{"compound": "orthorhombic Cs2SSe2", "space_group": "Cmc21", "method": "r2SCAN+rVV10", "hole effective mass along a [m0]": 3.6, "c-axis hole effective mass [m0]": 4.4, "effective mass of holes in the b direction [m0]": 21}